Computed values

Formula & Symmetry & Method & Result \\
\hline
orthorhombic K$_{2}$PbBr$_{4}$ & Cmmm, No. 65 & r²SCAN+rVV10 & energy above the convex hull 29 meV per atom; E$_{coh}$ 3.12 eV/atom; calculated density 3.68 g/cc; formation energy E$_{f}$ calculated with spin–orbit coupling (SOC) -1.525 eV/atom \\
monoclinic C$_{7}$H$_{6}$CoN$_{4}$ & C2/c, No. 15 & r²SCAN+rVV10 shifted to the HSE06 gap & direct optical absorption onset E$_{onset}$ at 1 μm⁻¹ 4.13 eV; computed absorption onset relative to the band gap 0.02 eV; direct optical absorption onset E$_{onset}$ at 10 μm⁻¹ 4.19 eV; direct optical absorption coefficient α at λ = 589 nm 0.00 per μm; ideal solar conversion efficiency of a 0.5 micron thick PV cell without phonon-assisted absorption 0.0 % \\
C14H38N8NiO12 & P-1 & r²SCAN+rVV10 & electric field gradient V$_{zz}$ at Ni 8.82 ×10²¹ V/m²; EFG asymmetry (Ni) 0.08; unsigned quadrupole coupling constant (QCC) of Ni 34.6 MHz; highest zero-field quadrupole resonance frequency of the Ni nuclei 17.3 MHz \\
rhombohedral Ag$_{3}$BiSe$_{3}$ & R-3, No. 148 & r²SCAN+rVV10 & electric field gradient V$_{zz}$ at Ag -5.60 ×10²¹ V/m²; EFG asymmetry (Ag) 0.90; electric field gradient V$_{zz}$ at Bi 3.94 ×10²¹ V/m²; EFG asymmetry (Bi) 0.00; unsigned quadrupole coupling constant (QCC) of Bi 40.2 MHz; highest zero-field quadrupole resonance frequency of the Bi nuclei 6.71 MHz \\